formula; symmetry; system; method; remark; isotropic ²⁹Si hyperfine coupling a [MHz]; axial ²⁹Si hyperfine coupling b (A∥ = a + 2b) [MHz]
diamond cubic Si; Fd-3m; Au on Si's site next to interstitial F, charge -1, spin 1/2, about Cs symmetry, nucleus: Si with 3 Si at 2.31 to 2.33 Å and 1 Au at 2.34 Å, 4.03 Å from the atom with the most spin, mean of 2 alike; r2SCAN on HSE06 geometries; "sensitive to the k-mesh; the isotropic part lacks core polarization"; -4.79; -5.96